First-principles data

We ran r2SCAN+rVV10//rev-vdW-DF2 on SiFCH₃(ads) on Mo(110) (remark: the same calculation in rev-vdW-DF2 missed its lab check) and found that its formation energy relative to CH₄(g), SiH₄(g), HF(g) and H₂(g) is -2.27 eV.
We ran RPBE//rev-vdW-DF2 on Cp adsorbed on Al/Ni-terminated NiAl(110) precovered with 6.4 Al(CH3) per nm² (surface cell area 0.94 nm²) (remark: the same calculation in rev-vdW-DF2 missed its lab check on clean surfaces) and found that its E_form using CH₄ gas and H₂ gas as references is 7.92 eV.
We ran RPBE//rev-vdW-DF2 on CH₂CHC/t-MoSi₂(112) (Si-terminated) (remark: the same calculation in rev-vdW-DF2 missed its lab check) and found that its E_form using CH₄ gas and H₂ gas as references is 3.53 eV.
When CHCHCHO(ads) on Cu(111) is calculated with RPBE//rev-vdW-DF2 (remark: the same calculation in rev-vdW-DF2 missed its lab check), the energy of formation from CH₄(g), H₂O(g) and H₂(g) is 5.70 eV.
We ran rev-vdW-DF2 on SiFCH₃(ads) on Ir(111) (remark: this method missed its lab check) and found that its formation energy relative to CH₄(g), SiH₄(g), HF(g) and H₂(g) is -2.92 eV.
We ran DFT (r2SCAN) on an N vacancy near the interface of Si₃N₄ on the polar faces of GaN (a-Si₃N₄/GaN(0001̄) N-face, interface 2, 5.3 Å into the a-Si₃N₄, site bonded to 3 Si, EF = E_VBM(GaN), N₂ molecule reference) (remark: one site in one model; not checked against measurements) and found that its formation energy for a defect charge of 0 is 3.04 eV and its formation energy for a defect charge of -1 is 5.14 eV.
We ran DFT-PBEsol on a single W vacancy at the bcc-W(310) surface (surface reconstruction not considered) (remark: not checked against measurements) and found that its formation energy E_f, bulk reference is 0.29 eV.
When Pt(CH₃)(ads) on Pt(111) is calculated with optB88-vdW//rev-vdW-DF2 (remark: the same calculation in rev-vdW-DF2 missed its lab check), the reaction energy of formation from solid platinum, gaseous CH₄ and gaseous H₂ is 1.09 eV.
We ran RPBE//rev-vdW-DF2 on adsorbed Ru(CO)₃ on Ru(0001) with preadsorbed O at 12.6 atoms/nm² (surface cell area 1.59 nm²) (remark: the same calculation in rev-vdW-DF2 missed its lab check on clean surfaces) and found that its formation energy referenced to solid Ru and gas-phase CH₄, H₂O and H₂ is 6.33 eV.
When interstitial fluorine in amorphous indium gallium zinc oxide (In:Ga:Zn = 2:1:1) (at a site where it rests at charge -1 as a fluoride ion, with F bonded to Ga at 2.03 Å, In at 2.31 Å, Zn at 2.32 Å, Fermi level at the conduction band minimum, against ½F2) is calculated with DFT (r2SCAN) (remark: a learned potential made the glass; not checked against measurements; one site in one model), the energy of formation for charge state -1 is -2.79 eV.
When adsorbed CH₃NCH on Hf/N-terminated HfN(100) is calculated with r2SCAN+rVV10//rev-vdW-DF2 (remark: the same calculation in rev-vdW-DF2 missed its lab check; the program warned about an electronic state), the energy of formation from CH₄(g), NH₃(g) and H₂(g) is 1.77 eV.
When amorphous InGaZnO₄ containing an Cl_i defect (where at net charge -1 it sits as a chloride ion forming a 2.50 Å Cl–In bond plus 2.58 Å and 2.68 Å Cl–Ga bonds, electron chemical potential at the CBM, referred to (1/2)Cl₂) is calculated with HISS (remark: a learned potential made the glass; not checked against measurements; one site in one model; includes a lasting rearrangement of the glass), the energy of formation for charge state -1 is -1.23 eV.